Simulation summary

InGaZnO4 (P2/m), Sn_In-V_Zn associate, Ga and Zn ordered in rows, charge -1, on the In site with 6 O at 2.17 to 2.23 Å, atom: O with 2 Ga at 1.84 Å and 1 Zn at 2.12 Å, 2.1 Å from the defect
functional: HSE06 ΔSCF on r2SCAN geometries
remark: such values missed their lab check
O 1s core-level shift relative to the same site in the perfect crystal: -1.16 eV
O 1s core-level binding energy shift relative to the average over O sites in the perfect crystal: -0.88 eV